Relaxed structures from a DFT study of these cases:
- an O vacancy with added 2 H near the interface of amorphous Al2O3 on SnO(001)
- an O vacancy near the interface of amorphous Al2O3 on SnO(001)

They can include metastable forms and reference structures, such as a clean host or a free molecule. Learned potentials proposed many of the starting structures, and made any amorphous part.

A periodic cell (Al50H2O122Sn48, charge +4), relaxed in HSE06+D3(BJ):
222
Lattice="10.7281 0 0 0 10.7281 0 0 0 28.4067" pbc="T T T"
Sn 7.133 2.113 1.649
Sn 4.539 4.778 1.649
Sn 9.963 4.803 1.623
Sn 7.125 7.529 1.63
Sn 1.798 2.095 1.7
Sn 9.721 10.17 1.653
Sn 1.802 7.529 1.864
Sn 4.297 10.14 1.865
O 8.58 6.159 2.711
O 0.346 0.781 2.804
O 5.685 0.763 2.805
O 8.592 3.478 2.757
O 3.208 6.146 2.829
O 5.893 6.138 2.823
O 8.369 0.813 2.898
O 5.911 3.444 2.896
O 0.538 3.461 2.916
O 3.227 3.457 2.879
O 0.548 6.164 2.905
O 0.325 8.845 2.865
O 5.693 8.815 2.871
O 8.381 8.841 2.903
O 3.007 0.782 3.025
O 3.005 8.799 3.139
Sn 9.817 2.131 3.945
Sn 7.263 4.818 3.898
Sn 4.494 2.14 4.007
Sn 1.874 4.772 3.989
Sn 4.508 7.419 4.025
Sn 9.773 7.47 3.95
Sn 7.066 10.188 3.98
Sn 1.614 10.197 4.064
Sn 1.841 2.023 6.44
Sn 7.206 2.131 6.439
Sn 9.904 4.705 6.417
Sn 4.553 4.788 6.433
Sn 1.765 7.374 6.423
Sn 7.151 7.5 6.459
Sn 9.772 10.06 6.459
Sn 4.436 10.166 6.456
O 8.535 6.099 7.498
O 0.432 0.629 7.58
O 8.483 0.747 7.642
O 5.81 0.814 7.573
O 3.239 3.4 7.582
O 0.496 5.994 7.634
O 3.172 6.083 7.596
O 0.368 8.682 7.636
O 3.055 8.753 7.614
O 3.12 0.716 7.721
O 0.552 3.3 7.663
O 8.614 3.417 7.689
O 5.924 3.496 7.671
O 5.856 6.199 7.662
O 5.73 8.897 7.705
O 8.407 8.785 7.773
Sn 9.902 2.01 8.703
Sn 4.523 2.105 8.708
Sn 1.869 4.695 8.703
Sn 7.241 4.819 8.707
Sn 9.824 7.347 8.721
Sn 4.433 7.478 8.694
Sn 1.735 10.039 8.703
Sn 7.109 10.193 8.74
Sn 4.572 5.141 10.965
Sn 1.727 1.631 11.125
Sn 9.812 4.714 11.117
Sn 7.326 1.754 11.185
Sn 1.76 7.275 11.223
H 4.394 2.661 11.323
Sn 7.185 7.418 11.286
Sn 9.788 9.82 11.276
Sn 4.431 9.963 11.399
O 4.304 3.218 12.12
O 3.045 5.825 12.244
O 8.591 6.087 12.155
O 0.514 0.35 12.289
O 5.712 6.28 12.266
O 8.599 0.577 12.376
O 0.799 3.003 12.416
O 3.058 8.589 12.444
O 8.737 3.318 12.537
O 0.431 5.751 12.491
O 0.351 8.431 12.49
O 5.988 0.945 12.623
O 3.196 0.605 12.676
O 8.428 8.643 12.721
O 5.713 8.973 12.752
H 8.252 3.95 13.084
Sn 1.845 4.538 13.434
Sn 9.761 7.149 13.429
Sn 10.074 1.821 13.601
Sn 4.523 7.35 13.65
Sn 4.491 1.853 13.728
Sn 1.739 9.849 13.676
Sn 7.208 10.124 13.769
O 10.435 4.457 15.669
Al 10.385 6.445 15.912
O 1.495 6.099 16.106
Sn 4.5 4.279 16.175
O 3.14 8.63 16.445
Al 1.237 4.379 16.645
O 0.12 8.106 16.672
O 8.91 5.998 16.931
Al 1.888 7.606 16.959
O 2.737 3.553 17.054
O 3.455 0.759 17.167
O 0.591 1.99 17.246
Al 9.488 4.343 17.174
O 8.994 0.019 17.313
Al 3.84 9.832 17.478
O 8.57 2.928 17.583
Al 2.285 1.887 17.729
Al 9.905 9.227 17.662
O 5.687 3.903 17.8
Al 9.759 1.53 17.87
O 8.319 8.51 17.933
O 5.639 9.369 17.964
O 0.245 4.656 18.116
Al 7.368 10.161 18.187
Al 8.388 6.834 18.401
Al 6.998 2.861 18.498
O 4.412 6.531 18.472
O 6.693 1.151 18.713
O 1.764 7.063 18.663
O 6.774 6.585 18.872
Al 5.536 7.859 18.937
O 2.928 9.533 18.993
Al 5.773 5.141 19.189
O 10.718 9.344 19.237
Al 0.524 5.874 19.426
O 9.665 1.232 19.563
O 2.349 1.804 19.561
O 9.47 6.158 19.595
Al 3.253 6.112 19.731
O 7.081 4.043 19.807
Al 1.623 8.507 19.944
O 7.721 10.064 19.966
Al 2.958 0.166 20.12
O 1.952 4.911 20.099
Al 6.438 0.673 20.504
O 4.579 5.113 20.493
Al 9.549 9.966 20.489
O 4.571 0.512 20.701
Al 2.136 3.217 20.738
O 5.698 8.326 20.67
O 0.597 7.186 20.798
O 3.058 7.411 20.939
Al 10.002 1.952 21.079
O 1.884 9.887 21.166
O 8.927 8.371 21.314
O 6.277 2.23 21.379
Al 9.36 6.584 21.384
O 0.618 2.964 21.501
Al 7.257 3.816 21.628
Al 7.224 8.924 21.552
O 3.578 3.092 21.748
O 10.062 0.324 21.818
O 8.868 3.095 21.796
O 7.816 5.724 21.888
Al 4.493 7.869 21.926
Al 4.671 1.759 21.997
O 6.858 10.6 22.105
Al 1.404 6.348 22.169
Al 4.313 4.762 22.284
O 10.534 5.495 22.326
O 4.951 6.416 22.745
Al 2.097 9.368 22.831
Al 10.098 3.817 22.944
O 2.595 5.219 22.881
O 5.998 4.24 22.999
O 3.86 9.147 22.973
O 6.849 8.154 23.085
Al 6.69 6.266 23.159
O 1.485 7.749 23.275
Al 7.359 0.539 23.63
Al 10.49 0.498 23.563
O 4.4 1.021 23.55
O 1.354 10.544 23.842
O 10.515 2.233 23.859
O 7.265 2.205 24.104
O 8.922 10.607 24.096
O 9.085 4.319 24.327
Al 4.66 9.897 24.38
O 3.982 3.612 24.587
Al 2.634 4.756 24.638
Al 5.84 3.276 24.687
O 7.122 6.553 24.843
O 6.396 10.322 24.823
Al 6.909 8.36 24.912
Al 1.438 7.361 24.999
Al 3.712 1.753 25.081
O 1.036 4.237 25.145
O 5.117 8.333 25.266
Al 8.351 2.908 25.436
O 2.881 6.352 25.431
Al 0.47 2.482 25.53
O 10.647 6.644 25.462
O 3.582 10.559 25.619
O 2.073 1.779 25.674
Al 10.048 4.955 25.691
O 1.422 8.851 25.816
Al 1.661 10.672 25.81
O 10.658 0.526 25.892
O 5.264 1.977 25.881
O 6.956 3.956 25.895
Al 9.061 10.522 25.885
O 8.448 8.787 26.004
Al 4.306 7.148 26.33
Al 6.289 0.681 26.425
O 7.995 1.117 26.394
O 9.838 3.242 26.419
Al 7.042 5.639 26.352
Al 9.57 7.482 26.666
O 8.749 5.901 26.851
O 5.539 6.166 27.01
O 3.403 8.194 27.449
Al 3.852 9.949 27.388
Al 1.571 8.647 27.617
O 5.496 10.451 27.585
O 2.1 10.368 27.671
O 10.649 8.099 27.871

A periodic cell (Al50H2O122Sn48, charge +3, net moment 1 μB), relaxed in HSE06+D3(BJ):
222
Lattice="10.7281 0 0 0 10.7281 0 0 0 28.4067" pbc="T T T"
Sn 9.938 4.755 1.644
Sn 1.751 2.03 1.717
Sn 7.089 2.059 1.675
Sn 4.523 4.692 1.666
Sn 7.128 7.474 1.65
Sn 9.699 10.133 1.673
Sn 1.803 7.46 1.852
Sn 4.285 10.06 1.875
O 8.579 6.122 2.743
O 0.304 0.731 2.849
O 5.65 0.691 2.826
O 8.549 3.439 2.763
O 3.208 6.059 2.829
O 5.893 6.063 2.812
O 0.329 8.793 2.844
O 8.328 0.775 2.917
O 0.493 3.413 2.934
O 3.185 3.369 2.882
O 5.868 3.374 2.941
O 0.548 6.113 2.911
O 5.693 8.741 2.884
O 8.382 8.805 2.921
O 2.967 0.692 3.011
O 3.008 8.714 3.143
Sn 7.239 4.763 3.923
Sn 4.445 2.056 4.029
Sn 9.773 2.089 3.973
Sn 1.854 4.709 4.003
Sn 4.5 7.336 4.034
Sn 9.783 7.429 3.966
Sn 7.046 10.13 4.004
Sn 1.599 10.12 4.076
Sn 9.894 4.66 6.443
Sn 1.788 1.937 6.475
Sn 7.144 2.07 6.457
Sn 4.533 4.673 6.465
Sn 1.774 7.289 6.458
Sn 7.146 7.438 6.485
Sn 4.403 10.045 6.492
Sn 9.748 10.013 6.48
O 8.541 6.066 7.524
O 0.378 0.57 7.63
O 5.755 0.713 7.576
O 8.423 0.708 7.629
O 3.194 3.276 7.603
O 3.18 5.96 7.614
O 5.86 6.097 7.645
O 0.365 8.623 7.621
O 3.066 0.596 7.715
O 0.502 3.245 7.68
O 5.877 3.398 7.733
O 8.566 3.38 7.662
O 0.503 5.936 7.663
O 3.055 8.631 7.673
O 5.731 8.792 7.739
O 8.404 8.757 7.783
Sn 4.469 1.992 8.748
Sn 9.835 1.965 8.727
Sn 1.851 4.606 8.742
Sn 7.227 4.753 8.732
Sn 4.443 7.344 8.743
Sn 9.827 7.304 8.749
Sn 1.708 9.95 8.735
Sn 7.082 10.135 8.751
Sn 1.691 1.566 11.124
Sn 4.604 4.916 11.109
Sn 7.22 1.684 11.162
Sn 9.804 4.672 11.156
Sn 1.805 7.172 11.219
Sn 7.123 7.365 11.324
Sn 9.737 9.794 11.253
Sn 4.452 9.884 11.348
H 4.302 2.488 11.605
O 8.601 6.073 12.17
O 0.411 0.322 12.28
O 3.063 5.716 12.285
O 5.73 6.138 12.325
O 8.513 0.558 12.359
O 4.248 3.076 12.376
O 0.38 8.386 12.398
O 3.088 8.489 12.426
O 3.075 0.503 12.483
O 5.868 0.75 12.498
O 0.812 2.938 12.456
O 0.449 5.701 12.5
O 8.759 3.31 12.555
O 8.474 8.642 12.704
O 5.785 8.802 12.659
H 8.264 3.915 13.122
Sn 9.799 7.143 13.4
Sn 1.844 4.458 13.482
Sn 10.032 1.772 13.598
Sn 1.744 9.79 13.6
Sn 4.519 7.26 13.674
Sn 7.166 10.064 13.72
Sn 4.438 1.5 13.928
O 10.484 4.512 15.651
Al 10.403 6.516 15.896
Sn 4.571 4.171 15.994
O 1.506 6.207 16.066
O 3.154 8.71 16.433
Al 1.318 4.498 16.59
O 0.127 8.179 16.663
O 8.948 6.037 16.922
Al 1.906 7.687 16.942
O 2.736 3.572 17.009
O 3.481 0.818 17.233
Al 9.552 4.382 17.154
O 8.969 0.067 17.309
O 0.586 1.936 17.27
Al 3.86 9.889 17.479
O 8.607 2.989 17.593
Al 9.903 9.285 17.648
Al 2.283 1.952 17.718
O 5.717 3.982 17.75
Al 9.75 1.562 17.878
O 8.329 8.553 17.931
O 5.656 9.434 17.965
O 0.312 4.716 18.084
Al 7.367 10.22 18.175
Al 8.401 6.872 18.382
Al 6.998 2.94 18.459
O 4.423 6.64 18.503
O 6.71 1.223 18.704
O 1.775 7.129 18.65
O 6.789 6.643 18.868
Al 5.565 7.926 18.939
O 2.944 9.572 18.997
Al 5.758 5.203 19.127
O 10.723 9.417 19.221
Al 0.54 5.934 19.399
O 9.646 1.254 19.577
O 2.35 1.875 19.567
O 9.488 6.198 19.578
Al 3.263 6.18 19.724
O 7.071 4.106 19.788
Al 1.61 8.582 19.921
O 7.713 10.118 19.955
Al 2.969 0.234 20.09
O 1.952 4.991 20.125
Al 6.448 0.743 20.486
O 4.582 5.158 20.467
Al 9.55 10.051 20.466
O 4.581 0.573 20.691
Al 2.145 3.281 20.733
O 5.704 8.391 20.674
O 0.59 7.261 20.776
O 3.042 7.441 20.974
Al 10.007 2.007 21.075
O 1.894 9.955 21.151
O 8.941 8.441 21.294
O 6.285 2.291 21.378
Al 9.396 6.656 21.362
O 0.622 3.025 21.494
Al 7.237 8.989 21.538
Al 7.265 3.884 21.595
O 10.074 0.384 21.819
O 3.585 3.15 21.75
O 8.877 3.159 21.782
O 7.847 5.788 21.878
Al 4.498 7.924 21.919
Al 4.679 1.815 21.986
Al 1.454 6.415 22.118
O 6.872 10.665 22.096
Al 4.335 4.823 22.256
O 10.57 5.562 22.311
O 4.98 6.476 22.728
Al 2.108 9.429 22.811
Al 10.117 3.887 22.918
O 2.623 5.28 22.874
O 6.014 4.299 22.986
O 3.871 9.204 22.967
Al 6.718 6.33 23.141
O 6.878 8.219 23.079
O 1.496 7.809 23.253
O 4.415 1.078 23.545
Al 7.376 0.596 23.619
Al 10.506 0.558 23.555
O 1.37 10.602 23.834
O 10.53 2.294 23.852
O 7.285 2.261 24.098
O 8.938 10.667 24.093
O 9.109 4.381 24.312
Al 4.676 9.958 24.368
O 3.999 3.665 24.591
Al 2.655 4.813 24.62
Al 5.859 3.334 24.671
O 7.141 6.612 24.832
O 6.413 10.381 24.817
Al 6.928 8.42 24.899
Al 1.453 7.416 24.97
Al 3.732 1.813 25.076
O 1.061 4.294 25.143
O 5.136 8.391 25.257
Al 8.373 2.97 25.415
O 2.897 6.411 25.413
Al 0.49 2.541 25.518
O 10.666 6.702 25.451
O 3.599 10.613 25.614
O 2.091 1.832 25.668
Al 10.072 5.013 25.676
O 1.439 8.902 25.798
Al 1.679 10.725 25.797
O 10.677 0.58 25.888
O 5.286 2.034 25.873
O 6.977 4.015 25.88
Al 9.078 10.581 25.88
O 8.468 8.844 25.999
Al 7.06 5.696 26.338
Al 4.322 7.199 26.311
Al 6.306 0.737 26.421
O 8.012 1.171 26.394
O 9.855 3.3 26.406
Al 9.59 7.536 26.655
O 8.768 5.957 26.839
O 5.553 6.216 26.993
O 3.417 8.239 27.432
Al 3.871 9.995 27.38
Al 1.592 8.69 27.593
O 5.506 10.512 27.582
O 2.117 10.41 27.663
O 10.674 8.146 27.861

A periodic cell (Al50H2O122Sn48, charge +2), relaxed in HSE06+D3(BJ):
222
Lattice="10.7281 0 0 0 10.7281 0 0 0 28.4067" pbc="T T T"
Sn 7.184 2.095 1.642
Sn 4.592 4.702 1.633
Sn 10.015 4.854 1.627
Sn 7.197 7.503 1.621
Sn 1.842 2.103 1.704
Sn 9.784 10.23 1.662
Sn 1.847 7.538 1.842
Sn 4.349 10.072 1.839
O 8.635 3.513 2.703
O 3.258 6.102 2.742
O 8.639 6.197 2.738
O 5.739 0.686 2.756
O 0.397 0.84 2.836
O 5.954 6.056 2.758
O 5.753 8.737 2.839
O 0.394 8.902 2.832
O 8.446 8.877 2.847
O 8.423 0.846 2.91
O 3.274 3.405 2.886
O 5.958 3.368 2.905
O 0.584 3.522 2.883
O 0.6 6.219 2.909
O 3.061 0.726 2.96
O 3.071 8.748 3.12
Sn 7.308 4.794 3.896
Sn 4.543 2.066 4.004
Sn 9.86 2.189 3.956
Sn 1.935 4.785 3.984
Sn 4.565 7.349 3.996
Sn 9.839 7.524 3.958
Sn 7.12 10.17 3.97
Sn 1.686 10.196 4.069
Sn 4.629 4.668 6.412
Sn 9.995 4.785 6.433
Sn 1.891 2.012 6.46
Sn 7.243 2.089 6.452
Sn 1.88 7.404 6.463
Sn 7.247 7.502 6.472
Sn 4.521 10.039 6.51
Sn 9.859 10.145 6.485
O 3.283 5.987 7.535
O 5.952 6.081 7.544
O 8.643 6.171 7.544
O 3.179 0.624 7.641
O 0.492 0.723 7.618
O 5.867 0.695 7.555
O 3.282 3.32 7.583
O 0.601 3.405 7.616
O 8.655 3.486 7.591
O 0.482 8.77 7.59
O 8.535 0.807 7.657
O 5.974 3.4 7.684
O 0.616 6.082 7.662
O 3.185 8.633 7.736
O 8.524 8.853 7.713
O 5.837 8.748 7.757
Sn 9.938 2.1 8.714
Sn 1.957 4.699 8.705
Sn 7.318 4.8 8.696
Sn 4.56 7.29 8.721
Sn 9.938 7.444 8.744
Sn 4.58 2.021 8.754
Sn 1.835 10.056 8.764
Sn 7.196 10.168 8.792
Sn 1.832 1.953 11.039
Sn 9.962 4.749 11.162
Sn 4.77 5.064 11.234
Sn 7.281 7.492 11.248
Sn 10.116 10.007 11.253
Sn 7.49 1.916 11.353
Sn 1.992 7.385 11.474
O 8.661 6.155 12.123
Sn 4.672 10.517 12.079
O 0.551 3.247 12.203
O 9.023 0.81 12.287
O 3.161 5.702 12.337
O 5.787 6.475 12.321
O 0.986 0.535 12.36
O 3.176 2.829 12.461
O 8.595 3.441 12.544
O 0.558 5.912 12.466
O 0.417 8.586 12.475
O 8.516 8.757 12.521
O 6.368 0.928 12.778
H 8.084 4.153 12.948
O 3.09 8.525 12.926
H 3.398 2.111 13.096
O 5.838 9.106 13.07
Sn 9.833 7.281 13.333
Sn 1.938 4.443 13.43
Sn 10.282 1.892 13.583
O 3.659 0.497 13.822
Sn 4.737 7.49 13.922
Sn 7.479 10.165 13.891
Sn 1.878 9.962 13.997
Sn 4.926 1.061 15.446
O 10.373 4.485 15.582
Al 10.295 6.468 15.805
Sn 4.493 3.993 15.871
O 1.406 6.183 16.005
Al 1.256 4.461 16.431
O 3.05 8.645 16.4
O 0.023 8.121 16.653
O 2.609 3.469 16.944
O 8.858 5.981 16.876
Al 1.785 7.633 16.899
O 3.394 0.728 17.085
Al 9.482 4.332 17.093
O 8.85 0.005 17.291
O 0.489 1.745 17.26
Al 3.805 9.772 17.455
O 8.538 2.936 17.563
Al 9.793 9.232 17.605
Al 2.167 1.883 17.658
O 5.631 3.909 17.71
Al 9.638 1.487 17.853
O 8.224 8.488 17.899
O 0.262 4.644 17.996
O 5.55 9.347 17.996
Al 7.253 10.159 18.114
Al 8.323 6.803 18.333
Al 6.917 2.884 18.409
O 4.351 6.587 18.479
O 1.7 7.083 18.615
O 6.605 1.169 18.667
O 6.724 6.558 18.858
Al 5.51 7.835 18.942
O 2.829 9.56 18.94
Al 5.671 5.123 19.071
O 10.625 9.365 19.183
Al 0.471 5.854 19.32
O 2.311 1.8 19.497
O 9.424 6.126 19.524
O 9.524 1.183 19.558
Al 3.187 6.122 19.686
O 6.991 4.035 19.753
Al 1.492 8.532 19.868
O 7.61 10.052 19.908
Al 2.887 0.168 20.085
O 1.88 4.926 20.07
Al 6.376 0.678 20.447
O 4.506 5.093 20.43
Al 9.45 10.01 20.416
O 4.505 0.501 20.666
Al 2.084 3.216 20.666
O 0.509 7.196 20.734
O 5.629 8.313 20.668
Al 9.93 1.945 21.04
O 2.963 7.366 20.954
O 1.815 9.88 21.121
O 8.864 8.383 21.243
O 6.217 2.221 21.346
Al 9.34 6.597 21.306
O 0.561 2.948 21.42
Al 7.196 3.822 21.55
Al 7.165 8.925 21.502
O 3.512 3.08 21.702
O 10.005 0.321 21.783
O 8.81 3.101 21.752
O 7.789 5.728 21.84
Al 4.419 7.848 21.899
Al 4.613 1.753 21.952
Al 1.39 6.356 22.072
O 6.811 10.603 22.06
Al 4.268 4.757 22.215
O 10.509 5.494 22.269
O 4.919 6.406 22.704
O 2.559 5.217 22.833
Al 2.036 9.356 22.782
Al 10.047 3.832 22.883
O 5.949 4.229 22.942
O 3.8 9.138 22.939
O 6.827 8.158 23.049
Al 6.665 6.274 23.103
O 1.423 7.74 23.223
Al 10.448 0.499 23.516
O 4.349 1.014 23.509
Al 7.319 0.535 23.581
O 10.483 2.239 23.803
O 1.309 10.538 23.799
O 7.227 2.2 24.06
O 8.881 10.609 24.058
O 9.048 4.319 24.281
Al 4.613 9.896 24.337
O 3.937 3.604 24.547
Al 5.799 3.275 24.627
Al 2.594 4.756 24.581
O 7.086 6.549 24.795
O 6.353 10.322 24.775
Al 1.389 7.357 24.946
Al 6.872 8.358 24.865
Al 3.672 1.749 25.042
O 1.001 4.235 25.109
O 5.08 8.329 25.212
Al 8.311 2.907 25.384
O 2.838 6.353 25.375
O 10.604 6.641 25.422
Al 0.432 2.482 25.478
O 2.032 1.772 25.63
Al 10.01 4.952 25.646
O 3.543 10.557 25.584
O 10.621 0.524 25.847
O 5.228 1.977 25.831
O 6.914 3.954 25.84
O 1.384 8.843 25.775
Al 9.024 10.521 25.845
Al 1.625 10.663 25.774
O 8.409 8.784 25.962
O 7.958 1.116 26.348
Al 7 5.635 26.302
Al 4.263 7.145 26.273
Al 6.253 0.681 26.374
O 9.797 3.237 26.367
Al 9.528 7.475 26.632
O 8.706 5.893 26.802
O 5.492 6.157 26.947
O 3.369 8.188 27.392
Al 3.82 9.942 27.366
O 5.465 10.446 27.527
Al 1.537 8.635 27.586
O 2.065 10.358 27.632
O 10.613 8.093 27.826

A periodic cell (Al50H2O122Sn48, charge +1, net moment 1 μB), relaxed in HSE06+D3(BJ):
222
Lattice="10.7281 0 0 0 10.7281 0 0 0 28.4067" pbc="T T T"
Sn 7.192 7.543 1.647
Sn 1.787 2.143 1.728
Sn 7.136 2.146 1.667
Sn 4.556 4.787 1.666
Sn 9.974 4.858 1.657
Sn 9.757 10.237 1.686
Sn 1.838 7.57 1.862
Sn 4.321 10.157 1.854
O 8.58 3.522 2.739
O 0.352 0.844 2.849
O 5.691 0.771 2.792
O 5.938 6.141 2.793
O 3.246 6.177 2.807
O 8.625 6.207 2.764
O 5.745 8.824 2.816
O 0.387 8.903 2.842
O 8.379 0.856 2.895
O 0.526 3.526 2.919
O 3.217 3.474 2.871
O 5.902 3.454 2.903
O 0.589 6.22 2.894
O 8.438 8.888 2.887
O 3.017 0.795 2.977
O 3.065 8.824 3.103
Sn 7.27 4.839 3.936
Sn 4.491 2.15 4.028
Sn 9.81 2.193 3.987
Sn 1.891 4.817 4.017
Sn 4.559 7.441 4.024
Sn 9.832 7.533 3.99
Sn 7.091 10.208 3.992
Sn 1.661 10.23 4.09
Sn 1.837 2.051 6.501
Sn 7.195 2.155 6.499
Sn 4.584 4.792 6.489
Sn 9.953 4.776 6.495
Sn 1.881 7.414 6.492
Sn 7.238 7.548 6.505
Sn 9.834 10.135 6.511
Sn 4.495 10.15 6.507
O 0.453 0.693 7.641
O 5.818 0.818 7.603
O 8.493 0.806 7.647
O 3.223 3.401 7.581
O 5.941 6.192 7.608
O 8.623 6.169 7.594
O 0.481 8.742 7.585
O 3.139 0.718 7.687
O 0.535 3.38 7.654
O 5.913 3.509 7.699
O 8.589 3.486 7.659
O 0.593 6.061 7.665
O 3.258 6.079 7.661
O 3.178 8.749 7.654
O 5.862 8.878 7.654
O 8.536 8.853 7.754
Sn 4.523 2.118 8.785
Sn 9.882 2.083 8.759
Sn 1.927 4.725 8.775
Sn 7.259 4.86 8.757
Sn 4.561 7.442 8.812
Sn 9.938 7.443 8.773
Sn 1.824 10.065 8.764
Sn 7.162 10.208 8.805
Sn 1.772 1.896 11.049
Sn 9.961 4.715 11.185
Sn 7.277 7.486 11.25
Sn 10.074 9.991 11.261
Sn 7.359 2.029 11.406
Sn 4.938 4.784 11.41
Sn 2.098 7.229 11.461
Sn 4.671 10.491 12.031
O 8.693 6.151 12.136
O 0.517 3.197 12.228
O 8.923 0.783 12.338
O 5.82 6.46 12.313
O 0.92 0.489 12.384
O 3.229 5.569 12.413
O 0.477 8.526 12.39
O 3.107 2.726 12.492
O 0.603 5.844 12.482
O 8.585 8.759 12.52
O 8.6 3.432 12.611
O 6.288 0.949 12.819
O 3.14 8.447 12.889
O 5.909 9.087 12.948
H 8.094 4.148 13.015
H 3.338 1.993 13.108
Sn 9.897 7.267 13.304
Sn 1.949 4.359 13.45
Sn 10.216 1.865 13.603
O 3.634 0.409 13.798
Sn 7.522 10.193 13.823
Sn 4.821 7.476 13.88
Sn 1.862 9.849 13.935
Sn 4.919 1.014 15.385
O 10.373 4.482 15.561
Sn 4.497 3.96 15.822
Al 10.306 6.458 15.78
O 1.416 6.173 15.985
Al 1.278 4.441 16.372
O 3.069 8.624 16.404
O 0.034 8.102 16.656
O 8.868 5.971 16.863
Al 1.798 7.616 16.88
O 2.623 3.465 16.952
O 3.39 0.718 17.097
Al 9.499 4.324 17.074
O 0.499 1.736 17.258
O 8.861 10.723 17.285
Al 3.82 9.767 17.436
Al 2.176 1.88 17.65
O 8.553 2.929 17.555
Al 9.805 9.222 17.59
O 5.646 3.898 17.685
Al 9.647 1.479 17.839
O 8.237 8.479 17.895
O 0.281 4.634 17.969
O 5.566 9.34 17.992
Al 7.263 10.149 18.097
Al 8.336 6.791 18.316
Al 6.926 2.877 18.386
O 4.368 6.573 18.468
O 1.72 7.067 18.604
O 6.622 1.162 18.657
O 6.738 6.546 18.849
Al 5.524 7.825 18.926
O 2.852 9.539 18.936
Al 5.677 5.112 19.043
O 10.64 9.36 19.17
Al 0.484 5.839 19.291
O 9.536 1.171 19.548
O 2.316 1.79 19.497
O 9.438 6.114 19.508
O 6.997 4.024 19.737
Al 3.196 6.111 19.667
Al 1.504 8.524 19.848
O 7.622 10.043 19.897
Al 2.902 0.157 20.065
O 1.886 4.918 20.068
Al 6.388 0.671 20.43
O 4.514 5.077 20.411
Al 9.464 10.005 20.399
O 4.517 0.492 20.654
Al 2.095 3.206 20.656
O 0.521 7.19 20.718
O 5.642 8.303 20.654
O 2.975 7.346 20.948
Al 9.943 1.934 21.027
O 1.829 9.87 21.108
O 8.88 8.375 21.229
O 6.228 2.212 21.336
Al 9.361 6.59 21.287
O 0.572 2.941 21.415
Al 7.208 3.812 21.529
Al 7.18 8.917 21.483
O 3.522 3.07 21.695
O 8.822 3.092 21.737
O 10.02 0.311 21.773
O 7.808 5.718 21.824
Al 4.624 1.742 21.939
Al 4.432 7.838 21.884
Al 1.411 6.346 22.049
O 6.823 10.594 22.046
Al 4.282 4.749 22.195
O 10.527 5.487 22.255
O 4.938 6.396 22.686
O 2.577 5.208 22.824
Al 2.05 9.344 22.767
Al 10.064 3.823 22.864
O 5.962 4.219 22.926
O 3.814 9.127 22.927
O 6.844 8.149 23.032
Al 6.682 6.266 23.085
O 1.44 7.728 23.209
Al 10.464 0.488 23.506
O 4.362 1.005 23.498
Al 7.332 0.524 23.566
O 10.497 2.228 23.791
O 1.325 10.525 23.786
O 7.242 2.189 24.045
O 8.895 10.598 24.044
O 9.066 4.309 24.263
Al 4.625 9.885 24.329
O 3.953 3.593 24.542
Al 5.814 3.264 24.612
Al 2.612 4.748 24.57
O 7.103 6.539 24.777
Al 6.886 8.348 24.848
O 6.368 10.311 24.76
Al 1.406 7.348 24.933
Al 3.689 1.736 25.034
O 1.02 4.226 25.098
O 5.094 8.316 25.194
Al 8.327 2.896 25.367
O 2.854 6.345 25.367
O 10.618 6.631 25.402
Al 0.448 2.472 25.465
O 2.047 1.762 25.617
Al 10.025 4.942 25.63
O 3.563 10.551 25.579
O 10.636 0.51 25.828
O 5.248 1.966 25.819
O 6.931 3.945 25.821
O 1.41 8.83 25.765
Al 9.039 10.508 25.832
Al 1.644 10.65 25.767
O 8.423 8.772 25.944
O 7.975 1.105 26.331
Al 7.016 5.625 26.285
Al 4.278 7.142 26.267
Al 6.27 0.668 26.362
O 9.812 3.226 26.35
Al 9.543 7.464 26.616
O 8.722 5.882 26.78
O 5.509 6.148 26.925
O 3.391 8.186 27.392
Al 3.836 9.943 27.382
O 5.491 10.423 27.509
Al 1.554 8.626 27.586
O 2.074 10.353 27.617
O 10.627 8.083 27.802
